First-principles data

Task: estimate the transition-state theory with Eckart tunneling on ωB97M-V//ωB97X-D3(BJ) result for the gas-phase conversion of MoBr$_{4}$ to Mo(NH$_{2}$NH)Br$_{3}$ via protonolysis by N$_{2}$H$_{4}$ with release of HBr (remark: this method missed its lab check on rates; overstated, as the saddle lies below the reactants).
Answer: decadic logarithm of the fraction of reactive collisions in the infinite-pressure limit at 100 °C -2.4, decadic logarithm of the fraction of reactive collisions in the infinite-pressure limit at 200 °C -2.9, decadic logarithm of the fraction of reactive collisions in the infinite-pressure limit at 300 °C -3.2 and decadic logarithm of the fraction of reactive collisions in the infinite-pressure limit at 400 °C -3.3

Q: What does rev-vdW-DF2 give for the band of the twist of CH2 bonded to two C (mixed with the bend of NH bonded to two Si; the lower in wavenumber of 2 such; one mode per cell) at the reacting site after the step Ru(chd)(CO)3 → Ru(chd)(CO)2* + CO (chd = 1,3-cyclohexadiene) on β-Si3N4(0001) with 6.0 NH2 and 6.0 NH per nm² (1.5 nm² cell) (remark: not checked against measurements; the product may have lower forms)?
A: The integrated IR absorption intensity per cell, polarised along the surface normal is 0.3 km/mol.

Q: What does CCSD(T)//ωB97X-D3(BJ) give for the gas-phase ligand exchange SnH2Cl2 + BH3 → SnH3Cl + BH2Cl (remark: not checked against measurements; its basis overbinds saddles with such heavy atoms, so the barrier is probably too low)?
A: The ΔH‡(298 K) relative to separated reactants on the singlet surface is 1.4 kJ mol⁻¹.

Task: estimate the HSE06 ΔSCF on r2SCAN+rVV10 geometries result for a Hf atom (in C6H16HfN2; bonded to 2 N, and to 3 O of the surface) of the adsorbed product of the step O-H* + O-Hf(NEtMe)3* → (O)2Hf(NEtMe)2* + HNEtMe (earlier: Hf(NEtMe)4 binds at O-H and loses NEtMe as HNEtMe) on hydroxylated monoclinic ZrO2(001), with 7.5 bridging OH per nm² (coverage 0.93 per nm²) (remark: its lab check passed, but had no case like this; its calibration, in a metal, may not carry over; the product may have lower forms; less sure for a transition metal in a compound).
Answer: Hf 4f7/2 BE (vs. E$_{vac}$ of the adsorbate-free surface, one-point calibration to experiment) 20.68 eV

Q: What does LAK on r2SCAN geometries give for an O atom (bonded to 3 In and 1 Zn; 3.76 Å from the defect) at an O vacancy holding one H (charge -1; as H on metal; the missing O was bonded to 1 In and 2 Zn; nearest metals Zn at 1.9 Å, Zn at 2.0 Å, In at 2.4 Å, In at 2.7 Å and Zn at 2.8 Å) in amorphous In-Ga-Zn oxide (In:Ga:Zn = 5:1:6) (remark: such values missed their lab check; a learned potential made the glass; metals trap two of the electrons, and in HSE06 such forms are almost never as stable as charge +1)?
A: The C_Q(¹⁷O) is 1.19 MHz.

Task: estimate the rev-vdW-DF2 result for the band of the bend of OH bonded to two Hf (the 2nd highest in wavenumber of 3 such; one mode per cell) at the reacting site before the step O-H* + SiMe3(NMe2) → O-SiMe3* + HNMe2 on amorphous HfO2 with 6.7 OH per nm² (1.2 nm² cell) (remark: not checked against measurements; one small patch, and a learned potential made the glass).
Answer: integrated IR absorption intensity per cell, polarised along the surface normal 1.1 km/mol

Task: estimate the r2SCAN with a full core hole result for an O atom (neighbours Ga at 1.84 Å (which has 4 O), Zn at 2.01 Å (4 O), Zn at 2.07 Å (4 O), In at 2.21 Å (6 O)) in a-In–Ga–Zn–O with cation ratio In:Ga:Zn = 2:1:2 (quenched structure 6, no defects, broadening of 1 eV, energy axis shifted so the ZnO peak matches experiment) (remark: not checked against measurements; a learned potential made the glass).
Answer: O K-edge XAS peak cross-section (1st of 2 peaks) 1.35 Mb and oxygen K-edge photoabsorption cross section at peak 2 of 2 1.00 Mb

Q: What does transition-state theory with Eckart tunneling on ωB97M-V//ωB97X-D3(BJ) give for Al(CH$_{3}$CH(CH$_{3}$)O)(CH$_{3}$)$_{2}$(g) + CH$_{3}$SH(g) → Al(CH$_{3}$S)(CH$_{3}$)$_{2}$(g) + CH$_{3}$CH(CH$_{3}$)OH(g) (remark: this method missed its lab check on rates; overstated, as the saddle lies below the reactants)?
A: The decadic logarithm of the fraction of reactive collisions in the infinite-pressure limit at 100 °C is -4.9, the decadic logarithm of the fraction of reactive collisions in the infinite-pressure limit at 200 °C is -4.6, the decadic logarithm of the fraction of reactive collisions in the infinite-pressure limit at 300 °C is -4.8 and the decadic logarithm of the fraction of reactive collisions in the infinite-pressure limit at 400 °C is -4.9.

Task: estimate the HSE06 result for tetragonal P42/nmc HfO$_{2}$ with Al and Mo substituting 12.5% and 6.25% of the cations, respectively (fully relaxed, single Hf$_{26}$Al$_{4}$Mo$_{2}$O$_{64}$ SQS) (remark: not checked against measurements; the tetragonal cell is distorted, and is tetragonal only on average).
Answer: mean high-frequency relative permittivity 4.39

Task: estimate the G0W0@ωB97X-D3(BJ)//ωB97X-D3(BJ) result for gaseous GeMe2Cl2 (name: dichlorodimethylgermane) (remark: not checked against measurements).
Answer: vertical ionization energy from occupied level 9 (counted from the HOMO, degenerate levels as one) 23.0 eV, vertical ionization energy from occupied level 10 (counted from the HOMO, degenerate levels as one) 23.4 eV, vertical ionization energy from occupied level 11 (counted from the HOMO, degenerate levels as one) 24.5 eV and vertical ionization energy from occupied level 12 (counted from the HOMO, degenerate levels as one) 25.2 eV

Q: What does PW6B95-D3(BJ)//ωB97X-D3(BJ) give for an intermediate in the gas-phase ligand-exchange reaction NbBr$_{5}$ + BCl$_{3}$ → NbBr$_{4}$Cl + BBrCl$_{2}$ (on the singlet surface, new bonds made with the old ones still present) (remark: not checked against measurements)?
A: The ΔH(298 K) relative to separated reactants is 2.8 kJ mol⁻¹.

Task: estimate the harmonic transition-state theory on RPBE//rev-vdW-DF2 result for the reaction Ru(EtCp)(dmpd)* + O* → Ru(dmpd)* + cyclo[C(CH2CH3)CHCH(O)CHCH]* on Ru(10-11) (dmpd: 2,4-dimethylpentadienyl) (remark: only an estimate, as no saddle converged).
Answer: log10 of the forward rate constant in s⁻¹ at 200 °C, per site at unit coverages 0.2, log10 of the forward rate constant in s⁻¹ at 300 °C, per site at unit coverages 2.4, log10 of the forward rate constant in s⁻¹ at 400 °C, per site at unit coverages 4.0 and log10 of the site-normalized backward rate constant in s⁻¹ at unit coverages, 300 °C -8.0

Q: What does transition-state theory on RPBE with r2SCAN+rVV10's prefactor give for a single Zn atom adsorbed on clean TaC(100) (remark: the same calculation in r2SCAN+rVV10 missed its lab check on barriers; only a scale, as the barrier is under 3 kT)?
A: The hop frequency per pathway in the easiest direction at 25 °C is 5.6e+10 s⁻¹, the hop frequency per pathway in the easiest direction at 100 °C is 1e+11 s⁻¹, the hop frequency per pathway in the easiest direction at 250 °C is 2e+11 s⁻¹ and the hop frequency per pathway in the easiest direction at 400 °C is 2.9e+11 s⁻¹.

Q: What does RPBE//rev-vdW-DF2 give for the reaction CCO* → C2* + O* on Rh(100)?
A: The transition-state energy relative to the adsorbed reactant is 2.82 eV.

Q: What does LC-ωPBE-D3(BJ)/SMD//B3LYP-D4 give for the aqueous cleavage of the Si-O bond of Si(SiH3)3-OH (a cluster model of silicon) by OH⁻ (3 added explicit waters, c(etchant) = 1 mol/L, along the associative path) (remark: this method missed its lab check)?
A: The ΔG‡(25 °C, largest rise from reactants or any earlier minimum) is 57.0 kJ mol⁻¹ and the log10 of the per-bond transition state theory rate in s⁻¹ at 25 °C in 1 M etchant is 2.8.

Q: What does HSE06 on r2SCAN geometries give for an O atom (bonded to 1 Ga and 3 Zn; 2.62 Å from the defect) at an O vacancy (charge 0; the missing O was bonded to 2 Ga and 1 Zn; nearest metals Ga at 1.3 Å, Ga at 1.5 Å, Zn at 2.6 Å, Zn at 3.1 Å and Zn at 3.1 Å) in amorphous Ga-Zn mixed oxide with a molar Ga-to-Zn ratio of 1:5 (remark: such values missed their lab check; a learned potential made the glass)?
A: The C_Q(¹⁷O) is 2.97 MHz.

Task: estimate the binary-encounter-Bethe (BEB) theory on G0W0 levels//ωB97X-D3(BJ) result for gaseous SO2Cl2 (name: sulfuryl chloride) (remark: not checked against measurements).
Answer: electron-impact TICS at 15 eV 0.709 Å², electron-impact TICS at 20 eV 3.02 Å², electron-impact TICS at 30 eV 6.78 Å², electron-impact TICS at 50 eV 10.3 Å², electron-impact TICS at 70 eV 11.4 Å² and electron-impact TICS at 100 eV 11.4 Å²

Task: estimate the r2SCAN+rVV10 on rev-vdW-DF2 geometries result for one Sc atom on a free-standing 1H-TaS$_{2}$ sheet with an O impurity on one S site of the upper surface (remark: this method missed its lab check; noisy, as this method makes the sheet falsely magnetic).
Answer: E$_{ads}$ at the most favorable site, referenced to the isolated atom, positive for binding 6.89 eV, energy at the top of the pass-through barrier, relative to the atom far from the sheet -2.73 eV, energy change from an adatom on the pristine sheet to the most stable site -0.63 eV and ΔE$_{TS}$ for passing through the sheet (ref. adatom on pristine sheet) 3.53 eV

Task: estimate the HSE06 on r2SCAN geometries result for an O atom (bonded to 1 In and 3 Zn; 2.81 Å from the defect) at an O vacancy holding two H (charge +2; as one H on metal and a hydroxyl; the missing O was bonded to 3 In and 1 Zn; nearest metals In at 2.0 Å, Zn at 2.3 Å, In at 2.4 Å, In at 2.8 Å and Zn at 2.8 Å) in a-In–Ga–Zn–O with cation ratio In:Ga:Zn = 2:1:3 (remark: such values missed their lab check; a learned potential made the glass; the sign means little, as η is near 1).
Answer: C_Q(¹⁷O) 3.19 MHz

Q: What does r2SCAN-D4/SMD//B3LYP-D4 with no outer waters give for the aqueous half-reaction [SbOF$_{4}$(OH)]²⁻ + 2 H⁺ + 2 e⁻ → [SbF$_{4}$(OH)]²⁻ + H$_{2}$O (remark: the same calculation in ωB97M-V/SMD missed its lab check; the method's mean absolute error on like measurements is 0.26 V)?
A: The standard electrode potential vs SHE is 0.46 V.

Q: What does PBE0-D4//rev-vdW-DF2 give for Be$_{4}$(NO$_{3}$)$_{6}$O in the solid state (molecular crystal, P3, Z = 3 (primitive cell)) (remark: the same calculation in rev-vdW-DF2 missed its lab check on differences between like compounds)?
A: The magnitude of the static lattice energy (vibrations neglected) is 106.4 kJ mol⁻¹, the subl. enthalpy (298 K) is 101.6 kJ mol⁻¹ and the D4 London dispersion contribution to the sublimation energy (no vibrations) is 112.3 kJ mol⁻¹.

Task: estimate the r2SCAN ΔSCF result for the N–Ca complex (N$_\text{O}$–Ca$_\text{La}$) in rhombohedral LaAlO$_{3}$ in R-3c (charge +2, atom: N with 2 O at 1.51 Å, 1 Al at 1.84 Å, 1 Ca at 2.29 Å and 3 La at 3.17 to 3.24 Å, part of the defect) (remark: such values missed their lab check).
Answer: N 1s core-level binding energy shift relative to substitutional N on the O site in charge state -1 6.57 eV, initial-state contribution to the N 1s core-level shift relative to substitutional N on the O site in charge state -1 5.86 eV and core-hole screening contribution to the N 1s binding-energy shift with respect to substitutional N_O with charge -1 0.71 eV

Task: estimate the r2SCAN+rVV10 result for the reaction Zr(NH2)3* + F* → Zr vacancy + ZrF(NH2)3(g) at a top Zr atom (originally bonded to 6 F; already out on the surface, 6.4 Å from its lattice site) on ZrO$_{2}$(-111) (monoclinic, fluorinated surface, 18.0 F/nm²) (restructured surface, 1.33 nm² supercell) (remark: not checked against measurements; includes a rearrangement of the surface; the surface has many rebuilt forms, and lower ones may exist; the surface is metastable, as it has a lower form).
Answer: desorption energy of the etching product 4.22 eV

Q: What does r²SCAN give for an O atom (bonded to 3 In; 3.62 Å from the defect) at interstitial H (charge +1; as a hydroxyl; nearest metals In at 2.4 Å, Zn at 2.5 Å, Zn at 2.6 Å, In at 2.6 Å and In at 2.6 Å) in a-In–Ga–Zn–O with cation ratio In:Ga:Zn = 3:1:1 (remark: such values missed their lab check; a learned potential made the glass)?
A: The C_Q(¹⁷O) is 3.56 MHz and the asymmetry parameter of the nuclear quadrupole interaction is 0.84.

Task: estimate the TASK result for interstitial C near the interface of Al2O3 on 4H-SiC(0001) (3.1 Å into the amorphous Al2O3 from interface 1, the Si face, (0001), of 4H-SiC against Al2O3, bonded to 1 Al + 2 O at charge +2, bonded to 4 Al at charge -4) (remark: one site in one model; includes a wider rearrangement of the stack; the defect moves or rebonds away from this site; not converged with the cell's size; its depth differs with its charge; the same calculation in HSE06 missed its lab check).
Answer: -3/-4 trap level above the valence band edge of 4H-SiC 2.10 eV

Task: estimate the TASK on r2SCAN geometries result for heavily tellurium-doped AlSb (F-43m, 1.1×10²¹ dopant atoms/cm³ on 6.25% of the antimony sites) (non-SOC calculation, ordered array of charge-neutral dopants, undoped r2SCAN+rVV10 cell parameters) (remark: not checked against measurements).
Answer: ratio of free-electron concentration to dopant concentration 1

Task: estimate the rev-vdW-DF2 result for the band of the rock of CH3 bonded to N (mixed with the antisymmetric N-C stretch of CH3 bonded to N; the 3rd highest in wavenumber of 3 such; 2 modes per cell) at the reacting site after the step HfCp(NMe2)3 → Hf(C5H5)(NMe2)2* + NMe2* on clean p(2×2)-reconstructed Si(100) surface with asymmetric dimers (in-plane cell area of 1.2 nm²) (remark: not checked against measurements; the product may have lower forms).
Answer: integrated IR absorption intensity per cell, polarised along the surface normal 2.0 km/mol

Task: estimate the rev-vdW-DF2 result for the band of the antisymmetric C-H stretch of CH3 bonded to Si (10 modes per cell) at the reacting site after the step O-H* + SiMe3(NMe2) → O-SiMe3* + HNMe2 on α-cristobalite SiO$_{2}$(101) with OSi(CH3)3 and OH surface densities of 2.4 and 2.4 nm⁻², respectively (in-plane cell area of 1.6 nm²) (remark: not checked against measurements; one of several forms of this termination; the product may have lower forms).
Answer: integrated IR absorption intensity per cell, polarised along the surface normal 12 km/mol

Q: What does LAK on r2SCAN geometries give for Hf_Ga-doped α-Ga$_{2}$O$_{3}$ (R-3c) at 3.12% Ga-site occupancy (1.3×10^21 cm^-3) (periodic dopants in the neutral charge state, lattice vectors of the r2SCAN-relaxed undoped host, spin-orbit effects omitted) (remark: the same calculation in HSE06 missed its lab check)?
A: The Fermi level relative to the valence band maximum is 5.168 eV, the electron effective mass from the plasma frequency is 0.449 mₑ and the unscreened plasma frequency is 2.00 eV.

Task: estimate the r²SCAN result for the Ti-O pair (Ti on Co's site and interstitial O) in Co in Fm-3m (108-site supercell, 3.08 Å apart, sharing 3 host neighbours, O beside 6 Co, antiparallel moments).
Answer: minimum O-Co distance 1.92 Å

Task: estimate the r2SCAN on r2SCAN+rVV10 geometries result for intact adsorbed SiH3Cl on adsorbate-free Mo (110) facet (adsorbed at an areal density of 0.89/nm²) (remark: at best metastable, as a reacted form is lower).
Answer: Φ_(surface+adsorbate) 4.80 eV

Task: estimate the r2SCAN+rVV10 result for a vacuum-separated Hf$_{0.5}$Zr$_{0.5}$O$_{2}$ (001) slab containing 6 cation planes and constructed from the antipolar orthorhombic structure (space group Pbca) (indexed on a 10.0 × 5.2 × 5.1 Å cell, Hf and Zr in alternate planes, bare, doped with 1 Si for Hf per 53 Å² cell, dopants in the outermost cation layer) (remark: not checked against measurements).
Answer: dissolution energy of SiO2 (α-cristobalite) with formation of monoclinic HfO$_{2}$ -0.368 eV per Si and Δ(E$_{vac}$,near − E$_{vac}$,far) on doping (faces near to and far from the dopants) 0.16 eV